Computed values

Calculations on Ca4Rh7Sb6 (space group Im-3m) with r2SCAN yield a calculated band-gap energy (incl. SOC) of 0.00 eV.